Simulation summary

Calculations on the gas-phase ion-pair formation e⁻ + Sn(OMe)4 → Sn(OMe)3⁻ + OCH3⁺ (rearranged) + e⁻ with ωB97M-V//ωB97X-D3(BJ) (remark: not checked against measurements) yield a thermochemical threshold at 0 K of 7.09 eV.